Simulation summary

monoclinic IrSbP in No. 14, under biaxial strain of +0.8% in the (001) plane | SevenNet-0 (machine-learned potential) | E$_{strain}$: 1.055 meV atom⁻¹ | mean in-plane normal stress in the tension-positive convention: 1.103 GPa